Simulation summary

PET-OMat-S (machine-learned potential) predicts that NiRu₃Ti₂ [R3̄m] (remark: without LO-TO splitting) has a maximum zone-center phonon frequency (no LO-TO splitting) of 345 cm-1.
PBEsol gives AlHfIrOs [F4̄3m] (remark: without LO-TO splitting) a maximum zone-center phonon frequency (no LO-TO splitting) of 283 cm-1.
PBEsol predicts that Zn2SnGeBi4 [I-4] (remark: without LO-TO splitting) has a maximum zone-center phonon frequency (no LO-TO splitting) of 182 cm-1.
HSE06 gives spinel CdGa2O4 [Fd-3m] (remark: without LO-TO splitting) a maximum zone-center phonon frequency (no LO-TO splitting) of 726 cm-1.
PBEsol predicts that Mg₅S₃SeTe [Imm2] (remark: without LO-TO splitting) has a maximum zone-center phonon frequency (no LO-TO splitting) of 371 cm-1.
r2SCAN predicts that CaPt₂Y [P4/mmm] (-1.5% uniaxial strain along [001]) (remark: without LO-TO splitting) has a maximum zone-center phonon frequency (no LO-TO splitting) of 242 cm-1.
HSE06 predicts that GaLa₃Sn₂ [P3̄m1] (remark: without LO-TO splitting) has a maximum zone-center phonon frequency (no LO-TO splitting) of 137 cm-1.
MACE-MPA-0 (machine-learned potential) predicts that HfZrCo2Zn [Imm2] (+1.5% uniaxial strain along [010]) (remark: without LO-TO splitting) has a maximum zone-center phonon frequency (no LO-TO splitting) of 246 cm-1.
PBEsol gives Nb2Ti3Ir [R-3m] (remark: without LO-TO splitting) a maximum zone-center phonon frequency (no LO-TO splitting) of 419 cm-1.
r²SCAN+D3(BJ) gives Mg2H2O3 [P-3m1] (-3% uniaxial strain along [11-20], other dimensions held) (remark: without LO-TO splitting) a maximum zone-center phonon frequency (no LO-TO splitting) of 3899 cm-1.
MACE-MPA-0 (machine-learned potential) predicts that GaInS₆Zn₃ [R3m] (remark: without LO-TO splitting) has a maximum zone-center phonon frequency (no LO-TO splitting) of 366 cm-1.
PBEsol predicts that KGaSi [P-6m2] (remark: without LO-TO splitting) has a maximum zone-center phonon frequency (no LO-TO splitting) of 372 cm-1.
PBEsol predicts that Cd₂OSe [P3m1] (at 1 GPa) (remark: without LO-TO splitting) has a maximum zone-center phonon frequency (no LO-TO splitting) of 411 cm-1.
r2SCAN gives Bi₂HfMgO₆ [R3] (+3% shear strain between [11-20] and [0001]) (remark: without LO-TO splitting) a maximum zone-center phonon frequency (no LO-TO splitting) of 697 cm-1.
r2SCAN gives Hg2Zn3S3Te2 [R3m] (on the lattice of Cd2Zn3S3Te2) (remark: without LO-TO splitting) a maximum zone-center phonon frequency (no LO-TO splitting) of 325 cm-1.
r2SCAN predicts that AgCuFr₂O₄ [Amm2] (+1% uniaxial strain along [100]) (remark: without LO-TO splitting) has a maximum zone-center phonon frequency (no LO-TO splitting) of 629 cm-1.
HISS gives N₂SeZr₂ [P6₃/mmc] (at 8 GPa) (remark: without LO-TO splitting) a maximum zone-center phonon frequency (no LO-TO splitting) of 713 cm-1.
r2SCAN predicts that Mg3MoP4 [Pmn21] (+1% uniaxial strain along [100], other dimensions held) (remark: without LO-TO splitting) has a maximum zone-center phonon frequency (no LO-TO splitting) of 423 cm-1.
PBEsol predicts that Ag₃Pd [Pm3̄m] (on the lattice of Ag3Cu) (remark: without LO-TO splitting) has a maximum zone-center phonon frequency (no LO-TO splitting) of 212 cm-1.
PBEsol gives BeS₄Te₂Zn₅ [Cm] (remark: without LO-TO splitting) a maximum zone-center phonon frequency (no LO-TO splitting) of 481 cm-1.
SevenNet-l3i5 (machine-learned potential) gives GeIn₄O₈Zn [R3m] (remark: without LO-TO splitting) a maximum zone-center phonon frequency (no LO-TO splitting) of 529 cm-1.
PBEsol gives AgCr₄NiTe₈ [F4̄3m] (remark: without LO-TO splitting) a maximum zone-center phonon frequency (no LO-TO splitting) of 239 cm-1.
r²SCAN+D3(BJ) gives Cl₄Ge [C2/c] (at 3 GPa) (remark: without LO-TO splitting) a maximum zone-center phonon frequency (no LO-TO splitting) of 465 cm-1.
SevenNet-0 (machine-learned potential) predicts that Ga₃InN₄ [R3m] (+0.75% shear strain between [1-100] and [11-20]) (remark: without LO-TO splitting) has a maximum zone-center phonon frequency (no LO-TO splitting) of 653 cm-1.
r2SCAN gives Bi₂O₂S [P3̄m1] (+1% biaxial strain in the (0001) plane) (remark: without LO-TO splitting) a maximum zone-center phonon frequency (no LO-TO splitting) of 391 cm-1.
PET-OMAD-S (machine-learned potential) predicts that AgAuS₄ [P2/c] (remark: without LO-TO splitting) has a maximum zone-center phonon frequency (no LO-TO splitting) of 458 cm-1.
PBEsol+D3(BJ) gives FIO₂ [Cc] (+1% biaxial strain in the (010) plane) (remark: doubtful: this method may have relaxed the cell to another structure than the given one; without LO-TO splitting) a maximum zone-center phonon frequency (no LO-TO splitting) of 773 cm-1.
PBEsol gives Al₂CaGaPt [I4mm] (remark: without LO-TO splitting) a maximum zone-center phonon frequency (no LO-TO splitting) of 321 cm-1.
PBEsol gives Ag₃Al₂TaTi₄ [P4mm] (remark: without LO-TO splitting) a maximum zone-center phonon frequency (no LO-TO splitting) of 335 cm-1.
HSE06 predicts that BN₃Sn₄ [Pm3̄m] (remark: without LO-TO splitting) has a maximum zone-center phonon frequency (no LO-TO splitting) of 543 cm-1.
MACE-MPA-0 (machine-learned potential) predicts that Cu₂MgSSe₃Si [Cm] (remark: without LO-TO splitting) has a maximum zone-center phonon frequency (no LO-TO splitting) of 427 cm-1.
HSE06 gives AsZr₂ [I4/mmm] (-2% uniaxial strain along [001]) (remark: without LO-TO splitting) a maximum zone-center phonon frequency (no LO-TO splitting) of 283 cm-1.